First-principles data

## Bi$_2$S$_3$ (space group R$\bar{3}$m), -2% [11$\bar{2}$0] uniaxial strain
PBEsol+D3(BJ) results
calculated smallest direct gap: 0.275 eV
observed: Bi2S3 (Pnma): smallest direct gap = 1.7 eV (electrodeposited film)